Calculated properties

## In4Se3S [Pmn2_1, no. 31]
r2SCAN+rVV10 results
average electron effective mass: 0.50 mₑ

## Hf3Rh2CuZn3 [P-62m]
r²SCAN results
bulk resistivity times mean free path along the axis where the product is largest: 27.7 ×10⁻¹⁶ Ω m²

## Cs2Hg3Ge2S8 [P-1, no. 2]
r2SCAN+rVV10 shifted to the HSE06 gap results
n(589 nm) at 45° from c: 2.32
n(589 nm) at 28° from the a axis: 2.43
index of refraction at 589 nm along a principal axis tilted 54° from b: 2.45

## TiMo2B2 [P4/mbm, no. 127]
r²SCAN results
E_f: -0.68 eV per atom

## Rb4AuO [Cmcm, no. 63]
r2SCAN+rVV10 results
colour parameter L*: 24
a* (CIELAB colour): 8
CIELAB b*: -3
chroma (C*_ab): 8

## C9H10N4O4 [P-1]
r2SCAN+rVV10 results
bulk modulus B: 14 GPa

## TlCaMnBr5 [C2/c]
HSE06 results
largest magnitude of the magnetisation integrated over one Mn-centred atomic sphere: 4.44 μB

## Ca5Au2In [I4/mcm]
r²SCAN results
principal EFG component V_zz at the In site: 1.99 ×10²¹ V/m²
η of the EFG at In: 0.00
magnitude of C_Q(In): 37.1 MHz
maximum indium nuclear quadrupole resonance (NQR) frequency: 6.18 MHz